Simulation summary

WC run on Cu5Pt4(001) surface (I4/mmm), t_film = 7.6 Å finished: theoretical bandgap energy = 0.00 eV
rev-vdW-DF2 run on VRuCoGa (P4mm) finished: theoretical bandgap energy = 0.00 eV
HSE12s+SOC run on AuBaBiPtSb (P21/m) finished: theoretical bandgap energy = 0.00 eV
HISS+SOC run on N2STh2(11-20) surface (P-3m1), t_film = 4.0 Å finished: theoretical bandgap energy = 2.70 eV
r2SCAN+D3(BJ)-ATM run on AuMgY2(110) surface (P4/mmm), t_film = 5.2 Å finished: theoretical bandgap energy = 0.00 eV
HSE06 run on Hf3Ir10Ta3 (P2/m) finished: theoretical bandgap energy = 0.00 eV
HSE06 run on AlGa2InNP3 (Cm) finished: theoretical bandgap energy = 0.75 eV
HISS run on GaGeSe (R-3m), nanosheet, layer number N = 1 finished: theoretical bandgap energy = 1.69 eV